formula & space group & method & remark & calculated VBM–CBM gap [eV] & experiment \\
\hline
CoReSm & Imma, no. 74 & r²SCAN & 4f levels left out & 0.00 & - \\
IrO$_{6}$RbTa & P4$_{1}$22, no. 91 & r²SCAN & - & 0.61 & - \\
Ca$_{4}$F$_{15}$H$_{4}$O$_{8}$Tm$_{9}$ & P2$_{1}$/m, no. 11 & HSE & 4f levels left out & 4.97 & - \\
BeTe$_{8}$Zn$_{7}$ & F-43m, no. 216 & DD-r2SCANH with spin-orbit coupling & - & 2.54 & - \\
O$_{7}$Pd$_{3}$Zn & R-3, no. 148 & PBE0 & - & 3.55 & - \\
baddeleyite titanium dioxide & - & r2SCANh & - & 3.58 & TiO2 (anatase, I41/amd): band gap 3.2 eV (bulk value) \\
Se$_{2}$Si$_{7}$ & I-4m2, no. 119 & HSE & - & 0.80 & - \\
Cr$_{3}$NPd & Pm-3m, no. 221 & OFR2 & - & 0.00 & - \\